Task: estimate the DFT (r2SCAN) result for a neutral V vacancy in VMoMn4 (space group F-43m) (24-atom cell).
Answer: electronic density of states near the Fermi level (within about 0.4 eV) 1.272 states/eV per atom

Task: estimate the DFT (LDA) result for a neutral Ti-on-Ni antisite (site 4 of 4) in TiNi9Sb2 (space group P4/mmm) (48-atom cell).
Answer: electronic density of states near the Fermi level (within about 0.4 eV) 0.715 states/eV per atom

Task: estimate the DFT-PBEsol result for a neutral Ti vacancy defect (VTi) (site 1 of 4) in Ti$_{5}$Nb$_{3}$C$_{4}$ (space group Cm) (24 atoms/cell).
Answer: electronic density of states near the Fermi level (within about 0.4 eV) 0.622 states/eV per atom

Task: estimate the DFT (r2SCAN) result for a neutral Mo vacancy in MoCo3 (space group I4/mmm) (32-atom cell).
Answer: electronic density of states near the Fermi level (within about 0.4 eV) 0.914 states/eV per atom, spin polarisation near the Fermi level -37.13 %, net spin magnetic moment per cell 25.58 Bohr magnetons and largest single-site spin moment (m$_{max}$) 1.760 Bohr magnetons

Task: estimate the DFT (r2SCAN) result for Ir on the Co site (IrCo) (site 2 of 8) in Co$_{4}$Pd$_{3}$ (space group P3m1) (Ir doping level: 4.17%).
Answer: electronic density of states near the Fermi level (within about 0.4 eV) 0.840 states/eV per atom, spin polarisation near the Fermi level -66.88 %, net spin magnetic moment per cell 51.47 Bohr magnetons and largest single-site spin moment (m$_{max}$) 2.177 Bohr magnetons

Q: What does HSE03 give for C substituting for N (site 3 of 4) in Hf6ZrN7 (space group C2/m) (1 in 21)?
A: The electronic density of states near the Fermi level (within about 0.4 eV) is 0.266 states/eV per atom.

Q: What does DFT (r2SCAN) give for a neutral Pd-on-Ge antisite in Pd4Ge (space group Cmmm) (30-atom cell)?
A: The electronic density of states near the Fermi level (within about 0.4 eV) is 0.600 states/eV per atom.

Q: What does HSE12 give for YMnSi (space group Pnma)?
A: The electronic density of states near the Fermi level (within about 0.4 eV) is 0.452 states/eV per atom and the largest single-site spin moment (m$_{max}$) is 4.237 Bohr magnetons.

Q: What does AM05 give for Sn on the Tl site (SnTl) in Li$_{3}$Tl (space group Fm$\bar{3}$m) (sublattice concentration 1/8)?
A: The electronic density of states near the Fermi level (within about 0.4 eV) is 0.383 states/eV per atom.

Task: estimate the hybrid DFT (HSE06) result for Cr substituting for Zr in rock-salt ZrN (space group Fm-3m) (3.7% Cr).
Answer: electronic density of states near the Fermi level (within about 0.4 eV) 0.261 states/eV per atom, spin polarisation near the Fermi level 0.85 %, net spin magnetic moment per cell 2.567 Bohr magnetons and largest single-site spin moment (m$_{max}$) 2.613 Bohr magnetons

Task: estimate the DFT (r2SCAN) result for Hf on the Ti site (HfTi) (12-fold site) in Ti$_{6}$CuGa$_{2}$ (space group P$\bar{6}$2m) (sublattice concentration 1/18).
Answer: electronic density of states near the Fermi level (within about 0.4 eV) 1.039 states/eV per atom

Task: estimate the DFT (r2SCAN) result for Pb3Si3C4Ge2 (space group Cm).
Answer: electronic density of states near the Fermi level (within about 0.4 eV) 0.225 states/eV per atom

Task: estimate the DFT (r2SCAN) result for Li substituting for Ge in Ti5Ge3 (space group P63/mcm) (16.7% Li).
Answer: electronic density of states near the Fermi level (within about 0.4 eV) 0.814 states/eV per atom

Task: estimate the vdW-DF3-opt1 result for Hf$_{5}$ZrTi$_{2}$N$_{4}$ (space group P1).
Answer: electronic density of states near the Fermi level (within about 0.4 eV) 0.481 states/eV per atom

Q: What does HSEsol give for a neutral Zr vacancy defect ($\mathrm{Va_{Zr}}$) in ordered Hf$_{0.5}$Zr$_{0.5}$V$_{2}$ (space group F$\bar{4}$3m) (24 atoms/cell)?
A: The electronic density of states near the Fermi level (within about 0.4 eV) is 0.993 states/eV per atom.

Task: estimate the DFT (r2SCAN) result for W$_{4}$Mo$_{3}$C$_{7}$ (space group P$\bar{6}$m2).
Answer: electronic density of states near the Fermi level (within about 0.4 eV) 0.176 states/eV per atom

Q: What does DFT (r2SCAN) give for Hf2FeIr (space group P4/mmm)?
A: The electronic density of states near the Fermi level (within about 0.4 eV) is 0.566 states/eV per atom, the spin polarisation near the Fermi level is 15.67 % and the largest single-site spin moment (m$_{max}$) is 1.642 Bohr magnetons.

Task: estimate the DFT (r2SCAN) result for Sn on the Nb site (SnNb) in CrNbCN (space group R3m) (sublattice concentration 1/7).
Answer: electronic density of states near the Fermi level (within about 0.4 eV) 0.197 states/eV per atom, spin polarisation near the Fermi level -48.13 %, net spin magnetic moment per cell 15 Bohr magnetons and largest single-site spin moment (m$_{max}$) 2.391 Bohr magnetons

Task: estimate the DFT (r2SCAN) result for Hf on the vanadium site ($\mathrm{Hf_{V}}$) (site 2 of 4) in V$_{3}$S$_{5}$ (space group P$\bar{1}$) (sublattice concentration 1/12) (remark: doubtful).
Answer: electronic density of states near the Fermi level (within about 0.4 eV) 0.430 states/eV per atom, spin polarisation near the Fermi level 33.85 %, net spin magnetic moment per cell 12.01 Bohr magnetons and largest single-site spin moment (m$_{max}$) 1.817 Bohr magnetons

Task: estimate the HISS result for Au on the Ir site (AuIr) (next to 3 In and 6 Y) in Y$_{3}$Ir$_{2}$In$_{4}$ (space group P$\bar{6}$) (Au doping level: 16.7%).
Answer: electronic density of states near the Fermi level (within about 0.4 eV) 0.422 states/eV per atom

Task: estimate the DFT-PBEsol result for Ba4Pt4In2SnPbGe8 (space group I4mm).
Answer: electronic density of states near the Fermi level (within about 0.4 eV) 0.356 states/eV per atom, highest Gamma-point phonon wavenumber of the calculated cell 213.6 cm^-1 and excess enthalpy over a mechanical mixture of P4mm Ba$_{2}$Pt$_{2}$InSnGe$_{4}$ and P4mm Ba$_{2}$Pt$_{2}$InPbGe$_{4}$ 0.148 meV/atom

Q: What does DFT-PBEsol give for a neutral Al vacancy defect (VAl) (6-fold site) in Ir$_{2}$Cu$_{3}$Al$_{3}$ (space group P3m1) (32 atoms/cell)?
A: The electronic density of states near the Fermi level (within about 0.4 eV) is 0.363 states/eV per atom.

Q: What does BEEF-vdW give for Ti substituting for Zr (site 3 of 3) in Zr5Ru (space group P4/mmm) (1 in 20)?
A: The electronic density of states near the Fermi level (within about 0.4 eV) is 1.192 states/eV per atom.

Task: estimate the AM05 result for a neutral Sn-on-Au antisite (SnAu) in AuSnSb (space group P3m1) (27 atoms/cell).
Answer: electronic density of states near the Fermi level (within about 0.4 eV) 0.509 states/eV per atom